underdense amorphous InGaZnO4 of density 5.53 g/cm³, O atom (neighbours Ga at 1.82 Å (which has 4 O), In at 2.16 Å (6 O), In at 2.28 Å (4 O); 2.71 Å from the defect) at interstitial H (charge -1; as H on metal; nearest metals In at 1.7 Å, Ga at 2.9 Å, In at 2.9 Å, Ga at 3.4 Å and Ga at 3.5 Å)
functional: DFT-r2SCAN
remark: such values missed their lab check; a learned potential made the glass; usually not the lowest form at this charge; includes a lasting rearrangement of the glass
¹⁷O quadrupole coupling C_Q (eQV_zz/h): 5.62 MHz
EFG asymmetry parameter η: 0.56